DFT results

Q: What does LAK give for Li5PS4Cl2 (Amm2)?
A: The conduction-band effective mass is 1.16 m0.

Q: What does DFT-PBE give for AgF5Li4 (R-3m) (+2% equibiaxial strain in (0001))?
A: The conduction-band effective mass is 1.53 m0.

Q: What does r2SCAN+rVV10 give for O9Sn2Sr3Zr (Cmmm)?
A: The conduction-band effective mass is 0.33 m0.

Q: What does DFT-r2SCAN give for LaO6ScY2 (R3)?
A: The conduction-band effective mass is 0.95 m0.